compound	case	theory	remark	EB(O 1s) (adsorbate-free surface E_vac = 0, calibrated to one experimental line) [eV]	ΔEB(O 1s) relative to the substrate line [eV]
amorphous HfO2 bearing 6.7 OH groups per square nanometer	surface O atom (bonded to H and Hf, and to Zn of the adsorbate; donating an H bond to O; 0.1 Å below the adsorbate-free surface's top heavy atom) beside the adsorbed product of the step O-H* + ZnEt2 → O-ZnEt* + C2H6, adsorbed at a surface density of 0.84 × 10¹⁴ per cm²	PBEsol ΔSCF on r2SCAN+rVV10 geometries	its lab check passed, but had no case like this; one small patch, and a learned potential made the glass; the product may have lower forms	535.73	1.22
(101) surface of α-cristobalite SiO2 with a single-silanol density of 4.9 nm⁻²	O atom (in C4H10GaO3; bonded to O and C) of the adsorbed product of the step O-GaEt2* + O3 → O-GaEt(OOOEt)* (earlier: GaEt3 binds at O-H and loses Et as C2H6), adsorbed at a surface density of 0.61 × 10¹⁴ per cm²	PBEsol ΔSCF on r2SCAN+rVV10 geometries	its lab check passed, but had no case like this; the product may have lower forms	538.73	0.79